Computed values

compound & symmetry & system & theory & remark & result & experiment \\
\hline
YCoGe$_{5}$ & No. 123 & - & DFT (PBE) & - & volume 18.1 Å³/atom & - \\
FeNiB$_{2}$ & No. 11 & ε_[100] = +1.5%, uniaxial & MACE-MPA-0 (machine-learned potential) & - & volume 7.9 Å³/atom & - \\
SnGeSeTe & Pmc21 & +2% biaxial strain in the (100) plane, other dimensions held & rev-vdW-DF2 & - & strain-induced change in total energy 3.343 meV atom⁻¹; direction-averaged in-plane stress σ$_{ip}$ (positive for tension) 0.952 GPa & - \\
WMoS$_{2}$Se$_{2}$ & No. 156 & (0001) biaxial strain, ε = +1% & r2SCAN+rVV10 & - & strain-induced change in total energy 3.115 meV atom⁻¹; direction-averaged in-plane stress σ$_{ip}$ (positive for tension) 2.547 GPa & - \\
W$_{2}$MoReS$_{8}$ & No. 156 & - & GFN1-xTB (tight binding) & doubtful: it relaxed to a cell whose proportions differ from the given one's by over 8% & volume 17.3 Å³/atom & - \\
Sb$_{2}$Te$_{3}$ & - & sheet, uniaxial Δa/a$_{0}$ = +0.8%, with a the shortest lattice vector & DFT (PBEsol) & - & electron affinity χ 4.32 eV & - \\
In$_{3}$Sb$_{2}$As & No. 21 & - & SevenNet-l3i5 (machine-learned potential) & - & E$_{form}$ -0.15 eV per atom & - \\
Zn2PCl & P-6m2 & - & SevenNet-l3i5 (machine-learned potential) & - & C$_{44}$ 22.56 GPa; VRH Poisson's ratio 0.384; isotropic aggregate V$_{P}$ 4.289 km s⁻¹; speed of sound (shear waves, polycrystal) 1.859 km s⁻¹; Θ$_{D}$ (elastic) 225.3 K & - \\
Fe2Ni3Ag3 & P4mm & - & EAM (force field) & doubtful: it relaxed to a cell whose proportions differ from the given one's by over 8% & volume 13.8 Å³/atom & - \\
Sn$_{2}$Si$_{4}$C$_{3}$Ge$_{3}$ & No. 156 & - & optB88-vdW & - & theoretical bandgap 0.00 eV & - \\
CsSb2Se4 & P-1 & +3% biaxial strain in the (001) plane & HSEsol & doubtful: the step to a band edge, which was taken from another method's bands, may not hold here & theoretical bandgap 1.50 eV & - \\
BaSrZr$_{2}$O$_{6}$ & No. 44 & at a pressure of 20 GPa & DFT-LDA & - & average electron effective mass 0.62 m_0 & - \\
Sr$_{2}$ZrRuO$_{6}$ & No. 87 & (001) biaxial strain, ε = +3.6% & TPSS & - & total magnetic moment per atom 0.20 μB per atom & - \\
galena (PbS) & Fm-3m & - & DFT-LDA & - & isotropic aggregate V$_{P}$ 3.743 km s⁻¹; speed of sound (shear waves, polycrystal) 2.089 km s⁻¹; Θ$_{D}$ (elastic) 237.4 K & longitudinal speed of sound 3.45 km/s (300 K, ultrasonic pulse-echo), transverse speed of sound 1910 m/s (NaCl type), Debye temperature 227 K (cubic, single crystal) \\
hexagonal GeSb4Te7 & P-3m1 & - & DFT-LDA & without LO-TO splitting & top zone-centre optical mode 172 cm-1 & - \\
CoAl$_{4}$ & No. 87 & ε_[001] = +1.6%, uniaxial & DFT (PBEsol) & - & volume 14.0 Å³/atom & - \\
SrTiO$_{3}$ & No. 160 & - & DFT (PBE) & - & energy relative to the Pm$\bar{3}$m phase -1.44 meV atom⁻¹ & - \\
NbWMo$_{2}$S$_{5}$Se$_{3}$ & - & sheet, biaxial in-plane strain ε = +2% & PET-OMAD-S (machine-learned potential) & - & strain-induced change in total energy 10.56 meV atom⁻¹; mean in-plane stress (σ$_{xx}$ + σ$_{yy}$)/2 (negative in compression) 2.714 N/m & - \\
Mg5S3Te2 & I-4m2 & - & DFT (PBE) & - & directional harmonic mean hole mass ⟨1/m$_{h}$*⟩⁻¹ 0.723 m_0 & - \\
B6N5P & Amm2 & - & PBE+D3(BJ) & - & volume 10.0 Å³/atom & - \\
Ag$_{2}$CeAs$_{2}$ & No. 164 & - & DFT (PBE) & - & lowest ω$_{opt}$(Γ) (< 0 if imaginary) 68.42 cm-1 & - \\
rutile WO$_{2}$ & No. 136 & - & RPBE & - & E$_{form}$ -1.67 eV per atom & WO2 (P21/c): formation enthalpy -589.5 kJ/mol (298.15 K) \\
SnMoS$_{3}$Se & No. 156 & at a pressure of 3 GPa & r2SCAN+rVV10 & - & theoretical bandgap 0.00 eV & - \\
BiSbBr$_{6}$ & - & sheet & LAK & - & theoretical bandgap 3.02 eV & - \\
ringwoodite (Mg$_{2}$SiO$_{4}$) & - & (001) biaxial strain, ε = -3% & rigid-ion Morse (force field) & - & strain-induced change in total energy 19.46 meV atom⁻¹; direction-averaged in-plane stress σ$_{ip}$ (positive for tension) -11.42 GPa & - \\
SnSSe & No. 186 & (0001) biaxial strain, ε = +1.6% & GW (G0W0@PBE) & - & theoretical smallest direct gap 1.446 eV & - \\
WMoS$_{3}$O & No. 1 & - & DFT-LDA & doubtful: it includes the strain energy of another functional's geometry & E$_{form}$ -1.03 eV per atom & - \\
cubic BAs & F-43m & - & GFN1-xTB (tight binding) & - & average electron effective mass 0.35 m_0 & - \\
HfTiO$_{4}$ & No. 26 & under biaxial strain of +1.5% in the (100) plane, other dimensions fixed & DFT (PBEsol) & - & directional harmonic mean hole mass ⟨1/m$_{h}$*⟩⁻¹ 2.509 m_0; strain-induced change in total energy 4.367 meV atom⁻¹; direction-averaged in-plane stress σ$_{ip}$ (positive for tension) 2.775 GPa & - \\
YAlN2 & P4/mmm & - & PBE+D2 & - & E$_{form}$ -1.12 eV per atom & - \\
InAlAsSb & No. 6 & - & HSE06 hybrid DFT & - & theoretical bandgap 0.70 eV & - \\
V$_{2}$Se$_{8}$I & No. 97 & in the Ta$_{2}$Se$_{8}$I lattice & DFT (PBE) & - & nearest-neighbor distance averaged over all atoms 2.488 Å; ⟨d⟩ from the V site to its 8 NNs 2.593 Å & - \\